DFT results

formula & case & method & remark & result \\
\hline
near-interfacial V_O defect containing 2 added H atoms, a-SiO$_{2}$ on a-InGaZnO$_{4}$ & z = 2.2 Å into amorphous InGaZnO$_{4}$, with z = 0 at interface 1 & HSE06 & one site in one model; the passivant doesn't stay bonded at the defect; includes a wider rearrangement of the stack; an unsure charge correction; not checked against measurements & total energy gain from adding 2 free H atoms, with the Fermi level at the bottom of the conduction band of amorphous InGaZnO$_{4}$ 6.04 eV \\
near-interfacial V_O defect containing 2 added H atoms, a-HfO$_{2}$ on a-InGa$_{3}$Zn$_{2}$O$_{8}$ & z = 5.8 Å into amorphous HfO$_{2}$, with z = 0 at interface 1 & r2SCAN & one site in one model; a lower structure may be missing; not checked against measurements & E$_{b}$ relative to 2 free H atoms (positive if bound), at fixed charge q = +2 4.82 eV \\